Computed values

DD-r2SCANH run on ScLiSTe (P3m1) finished: calculated band gap = 2.09 eV
DFT-PBEsol run on Al2AuLiS4 (I-4) finished: calculated band gap = 1.97 eV
DFT-HSE06 run on tetragonal barium dioxide (I4/mmm), +3% shear strain between [001] and [110] finished: calculated band gap = 3.80 eV
DFT-HSE06 run on CuAu3 (Pm-3m), +2.4% shear strain between [110] and [001] finished: calculated band gap = 0.00 eV; vs measured: unstrained CuAu3 (ordered L1_2, Pm-3m): band gap = 0 eV (metallic, no gap)
PBE0-1/3 run on KNa2ZnH5 (Immm) finished: calculated band gap = 3.18 eV
HSE03+SOC run on TaW2 (Cmme) finished: calculated band gap = 0.00 eV
DFT-HSE06 run on In4BAs2PSb2 (Cm), -1.6% biaxial strain in the (001) plane finished: calculated band gap = 0.41 eV
DFT-PBEsol run on Mg3BN3 (magnesium boronitride) (P63/mmc), +1.5% biaxial strain in the (0001) plane, other dimensions held finished: calculated band gap = 1.18 eV
r2SCANh run on InSnRbBr4Cl2 (C2) finished: calculated band gap = 3.10 eV
HSE06+D3(BJ) run on Nb3SeTe8 (C2/m), +1.12% shear strain between [100] and [010] finished: calculated band gap = 0.00 eV
r2SCAN+rVV10 run on Ba2AsTaO6 (Fm-3m) finished: calculated band gap = 2.55 eV
DFT-HSE06 run on NiLi2O2 (Immm) finished: calculated band gap = 3.78 eV
DFT-HSE06 run on In2Pd3AgAu2 (C222) finished: calculated band gap = 0.00 eV
CAM-B3LYP+SOC run on Sc5LaO9 (Cm) finished: calculated band gap = 7.93 eV
DFT-HSE06 run on InCo3C (Pm-3m) finished: calculated band gap = 0.00 eV
TASK run on Ga2InTeSe2 (P3m1), +3.6% biaxial strain in the (0001) plane, other dimensions held finished: calculated band gap = 0.54 eV
HSEsol run on Ir2Al3 (I4/mmm) finished: calculated band gap = 0.00 eV
DFT-r2SCAN run on In6As2PSb3 (C2/m) finished: calculated band gap = 0.00 eV
SCAN0 run on InLaTe2 (R3m), -1% uniaxial strain along [11-20] finished: calculated band gap = 1.68 eV
HSEsol+SOC run on Al3GaP2Sb2 (Cm) finished: calculated band gap = 1.12 eV
DFT-PBEsol run on Li2HfO3 (lithium metahafnate) (Cmmm) finished: calculated band gap = 4.02 eV
DFT-PBEsol run on Fr6H2BrCl3 (Cm), -1.5% biaxial strain in the (100) plane finished: calculated band gap = 2.54 eV
DFT-HSE06 run on ZnCuY2Sb2O2 (P-4m2) finished: calculated band gap = 0.00 eV
BLYP run on SrIr2O6 (P-31m) finished: calculated band gap = 0.00 eV